Simulation summary

| compound | space group | system | functional | result | observed |
|---|---|---|---|---|---|
| beryllium palladium fluoride (BePdF$_{4}$) | I$\bar{4}$, #82 | temperature: 300 | Boltzmann equation in PBEsol | average lattice thermal conductivity at 300 K from the Boltzmann transport equation (PBEsol) 7.11 W/(m K) | - |
| W$_{2}$Se$_{3}$S | P$\bar{6}$m2, #187 | - | r2SCAN+D4 | minimum splitting between the top two valence bands near the VBM 0.64 eV; hole effective mass in the lightest direction 0.49 m_e; energy separation between the highest and second-highest valence bands at the VBM k-point 0.64 eV; average in-plane m$_{h}$* 0.49 m_e | - |
| AgMg2InS4 | Cm | - | r²SCAN | magnetization M 0.00 Bohr magnetons per atom | - |
| K2CuP | Cmcm | - | r2SCAN+rVV10 | enthalpy of formation -0.43 eV atom⁻¹ | - |
| sodium zinc indium sulfide (NaZn$_{2}$InS$_{4}$) | R$\bar{3}$m, #166 | temperature: 300 | Boltzmann equation in PET-MAD (on a structure that the potential relaxed and DFT didn't) | κ-weighted median phonon MFP (MLIP, BTE, 300 K) 23.8 nm | - |
| CrLi$_{3}$O$_{2}$F$_{2}$ | R$\bar{3}$m, #166 | - | r2SCAN+U | enthalpy of formation -2.79 eV atom⁻¹ | - |
| B2 AlSc | - | - | r²SCAN | calculated energy gap 0.00 eV | - |
| P3NSe3 | R3 | - | r2SCAN+rVV10 | enthalpy of formation -0.03 eV atom⁻¹ | - |
| thallium antimony sulfide | Pm, #6 | - | HSE | calculated energy gap 0.94 eV | TlSbS2 (P-1): band gap 1.42 eV (thermal gap, conductivity vs temperature) |
| Bi$_{2}$IBr | C2/m, #12 | - | r2SCAN+D4 | magnetization M 0.00 Bohr magnetons per atom | - |
| Ba2NiPtO6 | P-3m1 | - | r2SCAN+rVV10 | enthalpy of formation -1.89 eV atom⁻¹ | - |
| Sc2WO6 | P321 | - | r²SCAN | high-frequency dielectric constant ε$_{∞}$ 4.89; frequency of the lowest Γ-point optical mode 67 cm^-1; maximum zone-center phonon frequency with LO-TO splitting 850 cm^-1; average frequency ω$_{avg}$ of the polar lattice vibrations 207 cm^-1 | - |
| tantalum iron arsenide (TaFeAs) | F$\bar{4}$3m, #216 | temperature: 300 | Boltzmann equation in PET-OMat, on a structure that the potential relaxed and DFT didn't | isotropic average of the lattice thermal conductivity κ$_{l}$ at 300 K from MLP-based BTE calculations 24.63 W/(m K); largest principal value of the lattice thermal conductivity tensor at 300 K (machine learning interatomic potential, phonon BTE) 24.63 W/(m K); min. principal κ$_{L}$ (300 K, BTE, MLIP) 24.63 W/(m K); max/min LTC anisotropy at 300 K (MLIP-BTE) 1.00; Tr(κ$_{L}$)/3 of the isotope-pure crystal at 300 K from the phonon Boltzmann equation with an ML interatomic potential 24.67 W/(m K); avg. phonon linewidth/frequency (300 K, BTE, ML potential) 0.5 % | - |
| ZnCu$_{2}$GeTe$_{4}$ | Pmm2, #25 | temperature: 600 | scattering in proportion to the density of states in r2SCAN with spin-orbit coupling | S (undoped, T = 600 K, τ⁻¹ ∝ DOS) -10 μV/K | - |
| rock-salt LaAs | Fm-3m | - | GGA-PBEsol | direction-averaged CLTE (PBEsol, full QHA, T = 300 K) 10.0 ppm/°C; degree of compensation of positive thermal expansion by NTE modes at T = 300 K, calculated with PBEsol 1 % | - |
| erbium niobium carbide (ErNb$_{4}$C$_{5}$) | C2/m, #12 | - | r²SCAN | volume per atom 11.9 Å^3/atom | - |
| BaZnBe2O4 | P-62c | - | r²SCAN | magnetization M 0.00 Bohr magnetons per atom | - |
| RbAgCdAs4 | I-4m2 | - | r2SCAN+rVV10 | magnetization M 0.00 Bohr magnetons per atom | - |
| sodium niobium sulfide (NaNbS$_{2}$) | P6$_{3}$/mmc, #194 | temperature: 300 | Boltzmann equation in r2SCAN | BTE-calculated mean phonon thermal conductivity κ$_{ph}$ at 300 K using the r²SCAN functional 11.46 W/(m K) | - |
| nickel beryllium germanide (Ni$_{4}$Be$_{3}$Ge) | P4/mmm, #123 | - | r²SCAN | volume per atom 9.6 Å^3/atom | - |
| potassium tantalum oxide (KTaO$_{2}$) | P$\bar{6}$m2, #187 | - | r2SCAN+rVV10 | magnetization M 0.00 Bohr magnetons per atom | - |
| ruthenium rhodium phosphide (RuRhP$_{2}$) | P2$_{1}$/m, #11 | - | r²SCAN | current spin polarization P (majority minus minority) 0.0 %; min. plasma freq. over all directions 2.73 eV; largest principal value of the plasma frequency tensor 4.48 eV; electron mean free path–resistivity product λρ_0 24.3 10⁻¹⁶ Ω m²; minimum ρλ over the transport axes 14.6 10⁻¹⁶ Ω m²; ρλ along the worst axis 42.9 10⁻¹⁶ Ω m² | - |
| hafnium titanium chloride (HfTiCl$_{4}$) | Cm, #8 | - | HSE | calculated smallest direct gap 1.37 eV | - |
| 3R-LiTiS2 | R-3m | - | r²SCAN | enthalpy of formation -1.63 eV atom⁻¹ | - |
| rubidium hafnium bromide (Rb$_{2}$HfBr$_{6}$) | P6$_{3}$mc, #186 | - | r2SCAN+rVV10 | density 4.69 g/cm^3; energy relative to competing phases 8 meV atom⁻¹; cohesion energy 3.77 eV atom⁻¹ | - |
| sodium platinum germanide (Na$_{5}$Pt$_{6}$Ge$_{6}$) | Im$\bar{3}$m, #229 | - | r²SCAN | magnetization M 0.00 Bohr magnetons per atom | - |
| actinium gallium oxide (AcGaO$_{3}$) | Pm$\bar{3}$m, #221 | - | r²SCAN | enthalpy of formation -2.96 eV atom⁻¹ | - |
| CaZn3 | P63/mmc | - | GGA-PBE | volume per atom 20.3 Å^3/atom | - |
| lithium lanthanum iodide (LiLaI$_{4}$) | I4$_{1}$/a, #88 | - | r2SCAN+rVV10 | volume per atom 36.8 Å^3/atom | - |
| calcium cyanate | R32, #155 | - | HSE | calculated smallest direct gap 5.43 eV; density 2.60 g/cm^3 | - |
| lithium thioindate | P$\bar{4}$m2, #115 | - | DD-r2SCANH with spin-orbit coupling | bandgap difference (lowest direct − fundamental, DD-r2SCANH) 0.00 eV | - |
| CdSb2S4 | C2/m | - | r2SCAN+D4 | minimum splitting between the top two valence bands near the VBM 0.15 eV; hole effective mass in the lightest direction 0.61 m_e; hole effective mass in the heaviest direction 4.38 m_e; energy separation between the highest and second-highest valence bands at the VBM k-point 0.41 eV | - |